Simulation summary

With HSEsol, we obtain for monoclinic PdTa₂S₆ (C2/m) (biaxially strained by +2% in the (100) plane) a calculated direct gap E_g,dir of 0.931 eV.

With r2SCAN, we obtain for hexagonal PdCo₃ (P6₃/mmc) (magnetic ordering: ferromagnetic) a mean atomic volume of 11.9 A^3/atom.